intermetallic LaPdZn in P31m, trigonal, La-site Y (Y_La), on 1 of 9 sublattice sites
functional: r2SCAN+SOC
N(E) within ~0.4 eV of E_F: 0.645 states/eV per atom

intermetallic Sr3Zn3Al in P-1, triclinic, neutral vacancy on the Zn sublattice (V_Zn) (next to 2 Zn), 28-atom supercell
functional: rev-vdW-DF2
N(E) within ~0.4 eV of E_F: 0.723 states/eV per atom